a-InGaZnO (In:Ga:Zn = 1:4:1), O vacancy (charge +1; the missing O was bonded to 3 Ga; nearest metals Ga at 1.7 Å, Ga at 2.1 Å, Ga at 2.4 Å, Ga at 3.4 Å and In at 3.6 Å) by LAK on r2SCAN geometries (remark: not checked against measurements; a learned potential made the glass; this form is never the stable one in HSE06) -> standard deviation of the complete electron paramagnetic resonance line shape from hyperfine coupling to indium, gallium and hydrogen nuclei 53.5 mT, square root of the second central moment of the full EPR spectrum due to In, Ga and H hyperfine interactions without the nucleus contributing most 34.2 mT, spin delocalization (participation ratio, fraction of the ~170-atom cell) 0.050
low-density a-InGaZnO4 model with ρ = 4.75 g·cm⁻³, O vacancy holding one H (charge 0; as H on metal; the missing O was bonded to 2 In and 1 Ga; nearest metals Ga at 1.8 Å, In at 2.0 Å, In at 3.0 Å, Zn at 3.1 Å and In at 3.8 Å) by DFT-r2SCAN (remark: not checked against measurements; a learned potential made the glass; this form is never the stable one in HSE06) -> standard deviation of the complete electron paramagnetic resonance line shape from hyperfine coupling to indium, gallium and hydrogen nuclei 663.5 mT, square root of the second central moment of the full EPR spectrum due to In, Ga and H hyperfine interactions without the nucleus contributing most 2.7 mT, spin delocalization (participation ratio, fraction of the ~170-atom cell) 0.020
a-InGaZnO (In:Ga:Zn = 2:1:1), O vacancy (charge +1; the missing O was bonded to 3 In and 1 Zn; nearest metals In at 2.0 Å, Zn at 2.1 Å, In at 2.3 Å, In at 2.3 Å and In at 3.7 Å) by HSE06 on r2SCAN geometries (remark: not checked against measurements; a learned potential made the glass; it may ionize in a larger cell; this form is never the stable one in HSE06) -> standard deviation of the complete electron paramagnetic resonance line shape from hyperfine coupling to indium, gallium and hydrogen nuclei 173.2 mT, square root of the second central moment of the full EPR spectrum due to In, Ga and H hyperfine interactions without the nucleus contributing most 87.6 mT, spin delocalization (participation ratio, fraction of the ~170-atom cell) 0.099
amorphous In-Zn oxide (In:Zn = 1:3), O vacancy (charge +1; the missing O was bonded to 1 In and 3 Zn; nearest metals In at 1.9 Å, Zn at 2.0 Å, Zn at 2.1 Å, Zn at 2.3 Å and Zn at 3.4 Å) by DFT-r2SCAN (remark: not checked against measurements; a learned potential made the glass; it may ionize in a larger cell; this form is never the stable one in HSE06) -> standard deviation of the complete electron paramagnetic resonance line shape from hyperfine coupling to indium, gallium and hydrogen nuclei 317.1 mT, square root of the second central moment of the full EPR spectrum due to In, Ga and H hyperfine interactions without the nucleus contributing most 18.1 mT, spin delocalization (participation ratio, fraction of the ~150-atom cell) 0.068